| Formula | Symmetry | Case | Theory | Remark | Result |
|---|---|---|---|---|---|
| (001)-oriented MoAl4 surface | I4/m, tetragonal | film 10.5 angstroms in thickness | TM | - | D(E) averaged from about 0.2 eV below to about 0.2 eV above E_F 0.489 states/eV per atom |
| InAl2P3 | P3m1, trigonal | neutral P-site vacancy (site 4 of 6), 48-site supercell, all Δμ = 0 relative to the elemental phases | DFT-PBEsol | doubtful | E_form 2.3 eV |